First-principles data

- amorphous HfO2, Sc on Hf's site, mean over sites: HSE (remark: this method missed its lab check; a learned potential made the glass) vertical level position in the gap measured from EV, charge change 0 to -1 2.82 eV, EC − Et, vertical transition 0 → -1 2.83 eV